Within r2SCAN meta-GGA, the (111) facet of cubic Zr3TaO (Pm-3m) is found to have a surface energy of 2.01 J/m². The (20-1) facet of monoclinic Ag3Sn4Se8 (C2/m) was studied in r2SCAN meta-GGA, where its surface energy equals 0.30 J/m². Within r2SCAN meta-GGA, hexagonal Zr5Pb3Si (P63/mcm) is found to have a volume of 22.0 Å³ per atom. monoclinic GeSeS (P21/c) was studied in r²SCAN+rVV10, where its shear modulus equals 8 GPa and its Young's modulus equals 21 GPa. Tl2GeSe3 (P-1) was studied in HSE06 hybrid DFT, where its calculated band gap equals 1.60 eV. In experiments on it, the band gap is 1.7 eV (triclinic). Within r2SCAN meta-GGA, Cd4MnTe5 (I-4) is found to have a density of 5.50 g/cm³, an energy above competing phases of 2 meV/atom and a cohesive energy of 2.46 eV/atom. Y2Pt4Ga3 (Cmce) was studied in r2SCAN meta-GGA, where its density equals 12.10 g/cm³, its energy above competing phases equals 6 meV/atom, its cohesive energy equals 5.49 eV/atom and its states at Fermi level equals 0.45 per eV per atom. CaNdMnTiO6 (Pc) was studied in r2SCAN meta-GGA (remark: 4f moments left out), where its largest atomic moment equals 3.20 μB, its magnetisation equals 0.00 T and its lead of parallel spins over the best other order equals -3 meV per magnetic atom. A H interstitial (H_i) in orthorhombic Fe2CoSn3 (Cmmm) was studied in r2SCAN meta-GGA, where its binding energy of one added H atom equals 0.09 eV, its volume that one added H atom takes up equals 0.0 Å³, its change of the cell's net moment with one H atom added equals -0.43 μB and its net moment lost on adding one H atom equals 0.43 μB. Within r²SCAN, against HSE06's band edges, an In substitutional on C (In_C) in rhombohedral Ag2Zn(CO3)2 (R-3) is found to have a defect's acceptor level, above the valence-band top of 1.66 eV and a defect's deepest level, from the nearer band edge of 1.47 eV. tetragonal AgHg2AlS4 (I-42m) was studied in HSE06 hybrid DFT, where its calculated band gap equals 1.58 eV. V3MoO6 (R3) (element: O, u: Mo 1.3) was studied in r²SCAN+U with 1.3 eV on Mo, where its energy of a vacancy of O in a face equals 5.18 eV. monoclinic Ba2Ca2(PO4)2(SeO3) (P21/c) was studied in r2SCAN meta-GGA, where its bulk modulus equals 39 GPa. Within r²SCAN+rVV10, orthorhombic CrSeI (Pmmn) is found to have an elongation of the equilibrium shape of 1.68, a flatness of the equilibrium shape of 3.37, a share of the equilibrium shape on its main form of face of 60 %, a mean surface energy of the equilibrium shape of 0.27 J/m², a formation energy of a 5 nm particle of -0.660 eV per atom and a sphericity of the equilibrium shape of 0.663. Within HSE06 hybrid DFT, rhombohedral BiSbTe2S (R3m) is found to have a calculated band gap of 0.54 eV. Within r2SCAN meta-GGA, rhombohedral LuFe2Co (R-3m) is found to have a volume of 14.8 Å³ per atom.